DFT results

We ran optB88-vdW on OsSbTe in P21/c (remark: doubtful: it includes the strain energy of another functional's geometry) and found that its ΔHf is 0.15 eV atom⁻¹. When BaMgO2 in P4/nmm is calculated with r2SCAN, the ΔHf is -2.83 eV atom⁻¹. When ZrNbCN in P3m1 is calculated with rev-vdW-DF2 (remark: doubtful: it includes the strain energy of another functional's geometry), the ΔHf is -1.09 eV atom⁻¹. When Nb2MoNi in P4/mmm is calculated with r2SCAN, the ΔHf is -0.09 eV atom⁻¹.